First-principles data

When Si3H8* → SiH3SiHSiH3* + H* on Si-terminated tetragonal MoSi2(112) with 16.9 preadsorbed Si atoms/nm² (surface cell area 1.24 nm²) is calculated with harmonic transition-state theory on optB88-vdW//rev-vdW-DF2 (remark: the same calculation in rev-vdW-DF2 missed its lab check on clean surfaces' barriers; the layer has a lower arrangement that the search missed; the surface itself rearranges; counts from the reactant's rearranged layer), the log10 of the reactive sticking coefficient at 300 °C is -2.1.